* uncovered (111) face of CoSi2 with a terminal silicon–cobalt–silicon trilayer, surface Si atom (bonded to 3 Co and 2 Si, and to Cl and W of the adsorbate; 0.1 Å above the adsorbate-free surface's top heavy atom) beside reacted WOCl4 (split into Cl2OW (on Co and Si), Cl (on Si) and Cl (on Co and Si)), coverage 0.91 per nm²: r2SCAN+rVV10 (remark: other products may be lower) length of the shortest silicon–cobalt bond 2.23 Å, longest Si–Co bond 2.36 Å, smallest bond length d(Si–Si) 2.57 Å, maximum bond distance r_max(Si–Si) 2.61 Å, substrate–adsorbate bond distance d(Si–Cl) 2.20 Å, substrate–adsorbate bond distance d(Si–W) 2.44 Å